Computed values

Task: estimate the EAM (force field) result for AuAg in R-3m.
Answer: volume 17 Å³ per atom